Task: estimate the DFT-r2SCAN result for orthorhombic Fe5Pt4Ni [Pmmm] (+3.6% biaxial strain in the (001) plane, other dimensions held).
Answer: net magnetic moment μ 1.83 μB per atom

Task: estimate the DFT-PBEsol result for tetragonal InGaB2N4 [I-42m].
Answer: wavenumber of the lowest-lying optical phonon at the Brillouin zone centre (negative if imaginary) 204.8 1/cm, one-third of the trace of the high-frequency dielectric tensor 6.326 and direction-averaged n(0) 2.515

Task: estimate the DFT-PBEsol result for Na2Ba2UO2S4 [P-1] (+3.6% uniaxial strain along [001]) (remark: doubtful).
Answer: conduction-band effective mass 6.32 m_0

Q: What does PET-OMAD-S (machine-learned potential) give for trigonal Sr2MgTe3 [P-3m1]?
A: The wavenumber of the lowest-lying optical phonon at the Brillouin zone centre (negative if imaginary) is 63.04 1/cm.